First-principles data

Li₅CSe₂ in C2/m by PBEsol, harmonic => softest optical mode frequency at q = 0 in GGA-PBEsol (negative if unstable) -81 cm-1, ω_max(Γ) (PBEsol, no NAC) 1877 cm-1, lowest cell-doubling zone-boundary phonon frequency from PBEsol (imaginary frequencies given as negative) -112 cm-1, most negative phonon frequency (PBEsol, 0 if no imaginary modes) -112 cm-1, ω_max (PBEsol phonons) 1879 cm-1